compound & case & theory & remark & isotropic component of the aluminum-27 hyperfine interaction [MHz] & ²⁷Al dipolar hyperfine coupling b (A$_{∥}$ = a$_{iso}$ + 2b) [MHz] \\
\hline
AlN & N vacancy paired with Zr on the Al site (V$_\text{N}$–Zr$_\text{Al}$), charge 0, spin 1, about Cs symmetry, nucleus: Al with 3 N at 1.89 to 1.92 Å, 2.84 Å from the atom with the most spin & r2SCAN on HSE06 geometries & the isotropic part lacks core polarization & 67.6 & 7.18 \\